alpha-quartz silica (#154), Kᵢ–C_O center, charge +1, spin 1, about C1 symmetry, nucleus: K with 6 O at 2.43 to 2.85 Å and 1 C at 2.75 Å, part of the defect, 2.75 Å from the atom with the most spin by r²SCAN on HSE06 geometries (remark: the isotropic part lacks core polarization) => isotropic ³⁹K hyperfine coupling a 6.81 MHz, b for ³⁹K (A∥ = a + 2b) 1.12 MHz